Be2PN3 (Cmc21, no. 36) was studied in G₀W₀@r2SCAN, where its calculated least direct gap by G0W0 with spin-orbit coupling equals 7.33 eV and its calculated excess of the least direct gap over the band gap by G0W0 with spin-orbit coupling equals 0.14 eV. Within G₀W₀@r2SCAN, Al2SiS (I-42d, no. 122) is found to have a calculated least direct gap by G0W0 with spin-orbit coupling of 2.39 eV and a calculated excess of the least direct gap over the band gap by G0W0 with spin-orbit coupling of 0.41 eV.